Calculated properties

DFT-r2SCAN run on Sc6Co2Ge (Immm) finished: shear modulus = 44 GPa, Young's modulus = 111 GPa
DFT-r2SCAN run on ZrTiCo2 (Fm-3m) finished: shear modulus = 70 GPa, Young's modulus = 180 GPa
DFT-r2SCAN run on monoclinic MgO₇P₂Sr (P2₁/c, No. 14) finished: shear modulus = 43 GPa, Young's modulus = 106 GPa
r2SCAN+rVV10 run on AlP3O9 (Cc) finished: shear modulus = 66 GPa, Young's modulus = 154 GPa
r2SCAN+U run on Ti3GeO8 (C222) finished: shear modulus = 69 GPa, Young's modulus = 185 GPa
DFT-r2SCAN run on ScZr2N3 (C2/m) finished: shear modulus = 171 GPa, Young's modulus = 418 GPa
DFT-r2SCAN run on V12Al3C8 (P63/mcm) finished: shear modulus = 160 GPa, Young's modulus = 383 GPa
DFT-r2SCAN run on ScSbTe3 (R3m) finished: shear modulus = 17 GPa, Young's modulus = 41 GPa